DFT results

[LDA] Magnéli phase V9O17, (001) biaxial strain, ε = +1.5% (remark: doubtful: the cells may differ in a second way, such as a distortion that only some of them made, so their differences needn't come from the stated change): calculated VBM–CBM gap = 0.00 eV
[PBEsol] Pb3CdSe4 (P4/mmm), (100) biaxial strain, ε = -2%: calculated VBM–CBM gap = 0.00 eV